Calculated properties

At the r2SCAN level, the (111) surface of Sc2CuAu (Fm-3m) (ending in half a plane of Cu over Sc) shows a surface energy of 1.39 J/m^2. At the r2SCAN level, the (100) surface of YAlO3 (Pnma) (ending in 2 O over Y) shows a surface energy of 1.69 J/m^2. At the r2SCAN level, D019 Co3Pt(10-10) surface (top layer Pt, then Co) shows a surface energy of 2.09 J/m^2. At the r2SCAN level, Zr2TlC MAX phase(10-10) surface (top layer Tl (out of Zr2Tl), then 2 Zr (out of Zr2Tl) and 2 C) shows a surface energy of 1.70 J/m^2. At the r2SCAN level, the (001) surface of Li2CaGeO4 (I-42m) (ending in half a plane of Li over 2 O) shows a surface energy of 0.94 J/m^2. According to r2SCAN+rVV10, triclinic C14H28Cu2O20(010) surface (P-1) (top layer H (out of HO), then H, H (out of H2O), HO (out of H2O), O (out of HO) and H) has a surface energy of 0.28 J/m^2. According to r2SCAN, cubic LaPd3S4(211) surface (Pm-3n) (top layer half a plane of S, then Pd) has a surface energy of 0.81 J/m^2. According to r2SCAN, the (110) surface plane of monoclinic Bi2(SeO3)2(SeO4) (C2/c) (top layer half a plane of O, then O and Se) has a surface energy of 0.31 J/m^2. According to r2SCAN, orthorhombic CoAs2(010) surface (Pnnm) (top layer As, then Co) has a surface energy of 1.43 J/m^2. At the r2SCAN level, the (100) surface of Sc4O4S3 (Amm2) (ending in half a plane of ScO over S) shows a surface energy of 0.98 J/m^2. At the r2SCAN+rVV10 level, CuAu-ordered InAlAs2(112) surface (P-4m2) (top layer As, then InAl) shows a surface energy of 0.82 J/m^2. At the r2SCAN+rVV10 level, tetragonal Sr2Ca2SbAsO(100) surface (I4mm) (top layer Sr2Ca2SbAsO, then Sr2Ca2SbAsO) shows a surface energy of 1.12 J/m^2. According to r2SCAN, hexagonal Mg2In(10-10) surface (P-62m) (top layer Mg, then In, Mg and Mg2In) has a surface energy of 0.66 J/m^2. According to r2SCAN+rVV10, zinc blende HgSe(100) surface (top layer half a plane of Hg, then Se) has a surface energy of 0.25 J/m^2. According to r2SCAN+rVV10, the (010) surface of In3Se2 (Fdd2) (ending in half a plane of In over Se) has a surface energy of 0.41 J/m^2. According to r2SCAN+rVV10, the (10-1) surface of Cs2HgI4 (P21/m) (ending in Cs over I) has a surface energy of 0.14 J/m^2. According to r2SCAN, hexagonal KNbS2(0001) surface (P6_3/mmc) (top layer half a plane of K, then S) has a surface energy of 0.56 J/m^2. According to r2SCAN+U, the (20-1) surface plane of mawbyite (PbFe2(AsO4)2(OH)2) (top layer O, then O, As, H and O) has a surface energy of 0.68 J/m^2. According to r2SCAN, tetragonal ScFeC2(001) surface (P4/nmm) (top layer ScC, then C) has a surface energy of 1.70 J/m^2. At the r2SCAN level, the (010) surface of HfZr2NiIr2Ga3 (Amm2) (ending in Zr over Ir) shows a surface energy of 2.29 J/m^2. According to r2SCAN+rVV10, hexagonal Sr4OCl6(21-30) surface (P6_3mc) (top layer Cl, then Cl (out of SrOCl), Cl, half a plane of Sr, Sr, 2 Cl, half a plane of Sr, SrO (out of SrOCl) and Cl) has a surface energy of 0.40 J/m^2. According to r2SCAN+rVV10, the (0001) surface of CsGdS2 (R-3m) (ending in half a plane of Cs over S) has a surface energy of 0.53 J/m^2. According to r2SCAN, monoclinic Ca2Ir2Ge(001) surface (C2/c) (top layer half a plane of Ge, then Ca) has a surface energy of 1.28 J/m^2. According to r2SCAN, C15 GdRh2(111) surface (top layer half a plane of Rh, then Gd) has a surface energy of 1.87 J/m^2. At the r2SCAN level, the (100) surface of Sc2WO6 (P42/mnm) (ending in O over 2 O) shows a surface energy of 1.14 J/m^2. According to r2SCAN, rutile PdO2(001) surface (top layer PdO2, then PdO2) has a surface energy of 1.91 J/m^2. According to r2SCAN, the (11-1) surface of FeTi4S8 (C2/m) (ending in 2 S over 2 Ti) has a surface energy of 0.41 J/m^2. According to r2SCAN, tetragonal LaCr2Si2C(101) surface (P4/mmm) (top layer half a plane of CrC, then Si) has a surface energy of 1.53 J/m^2. At the r2SCAN level, monoclinic CuNb3O8(001) surface (P2_1/c) (top layer O, then O) shows a surface energy of 0.73 J/m^2. At the r2SCAN level, the (001) surface of UMoC2 (Pnma) (ending in C over U) shows a surface energy of 2.78 J/m^2. At the r2SCAN level, the (011) surface of Rb2Zn3S4 (Ibam) (ending in ZnS over Rb) shows a surface energy of 0.42 J/m^2. At the r2SCAN level, the (111) surface of Heusler LuPd2In (Fm-3m) (ending in half a plane of In over Pd) shows a surface energy of 1.46 J/m^2.